{"compound": "β-Ga2O3", "space_group": "C2/m", "system": "Os on Ga's site, charge +2, spin 3/2, on the Ga site with 6 O at a mean 2.00 Å, about Cs symmetry, nucleus: Ga with 6 O at 1.90 to 2.19 Å, 3.17 Å from the atom with the most spin, mean of 2 alike", "method": "HSE06 hybrid DFT", "remark": "the isotropic part lacks core polarization", "principal ⁶⁹Ga hyperfine value (smallest in size) [MHz]": 19.1, "principal ⁶⁹Ga hyperfine value (middle in size) [MHz]": 19.4, "principal ⁶⁹Ga hyperfine value (largest in size) [MHz]": 23.0}
{"compound": "alpha-GaN", "system": "manganese–silicon complex (Mn_Ga–Si_Ga), charge +1, spin 2, about Cs symmetry, nucleus: Ga with 4 N at 1.94 to 1.98 Å, 3.19 Å from the atom with the most spin", "method": "HSE06 hybrid DFT", "remark": "the isotropic part lacks core polarization", "principal ⁶⁹Ga hyperfine value (smallest in size) [MHz]": 12.0, "principal ⁶⁹Ga hyperfine value (middle in size) [MHz]": 12.1, "principal ⁶⁹Ga hyperfine value (largest in size) [MHz]": 14.1}
{"compound": "zincblende GaAs", "system": "iridium in an interstitial position, charge +2, spin 1/2, about Cs symmetry, nucleus: Ga with 1 Ir at 2.43 Å, 3 As at 2.66 to 2.74 Å and 3 Ga at 2.67 to 2.70 Å, part of the defect, 2.43 Å from the atom with the most spin", "method": "HSE06 hybrid DFT", "remark": "the isotropic part lacks core polarization", "principal ⁶⁹Ga hyperfine value (smallest in size) [MHz]": -47.8, "principal ⁶⁹Ga hyperfine value (middle in size) [MHz]": -53.4, "principal ⁶⁹Ga hyperfine value (largest in size) [MHz]": -53.4}
{"compound": "InGaZnO4", "space_group": "No. 10", "system": "nitrogen–vacancy complex (N_O–V_In), Ga and Zn ordered in rows, charge +1, spin 1/2, on the In site with 6 O at a mean 2.19 Å and the O site with 1 Ga and 3 In at a mean 2.15 Å, about C1 symmetry, nucleus: Ga with 5 O at 1.86 to 2.11 Å, 2.95 Å from the atom with the most spin", "method": "HSE06 hybrid DFT", "remark": "the isotropic part lacks core polarization", "principal ⁶⁹Ga hyperfine value (smallest in size) [MHz]": 21.0, "principal ⁶⁹Ga hyperfine value (middle in size) [MHz]": 21.2, "principal ⁶⁹Ga hyperfine value (largest in size) [MHz]": 26.3}
{"compound": "zincblende GaP", "space_group": "No. 216", "system": "silicon–tellurium complex (Si_Ga–Te_P), charge +1, spin 1/2, about C3v symmetry, nucleus: Ga with 4 P at 2.36 to 2.37 Å, 7.74 Å from the atom with the most spin, mean of 6 alike", "method": "HSE06 hybrid DFT", "remark": "this charge is never the stable one; rough, as it's sensitive to the k-mesh; the isotropic part lacks core polarization", "principal ⁶⁹Ga hyperfine value (smallest in size) [MHz]": 13.2, "principal ⁶⁹Ga hyperfine value (middle in size) [MHz]": 13.4, "principal ⁶⁹Ga hyperfine value (largest in size) [MHz]": 14.8}